{"formula": "alpha-quartz silicon(IV) oxide", "sg": "P3_221", "case": "(Ga_Si–N_O) defect complex, most favourable atomic arrangement for each defect charge", "xc": "DD-r²SCAN", "remark": "depends on the cell's size; its two charges lie on unlike sites or axes; not checked against measurements", "d(E_T − E_V)/dp, +1/0 level [meV/GPa]": 102, "∂(E_CBM − ε(+1/0))/∂P [meV/GPa]": 27}